Simulation summary

crystal & theory & remark & log10 of the forward rate constant in s⁻¹ at 200 °C, per site at unit coverages & log10 of the forward rate constant in s⁻¹ at 300 °C, per site at unit coverages & log10 of the forward rate constant in s⁻¹ at 400 °C, per site at unit coverages & lg(k_rev/s⁻¹) at 300 °C, site-normalised, unit coverages \\
\hline
reaction Mo((CH3)3CN)2(N(CH3)2)2* + H* → Mo((CH3)3CN)2(N(CH3)2)* + HN(CH3)2* on Mo(110) & harmonic transition-state theory on optB88-vdW//rev-vdW-DF2 & the same calculation in rev-vdW-DF2 missed its lab check on barriers; only an estimate, as no saddle converged & -3.8 & -0.8 & 1.4 & -3.1 \\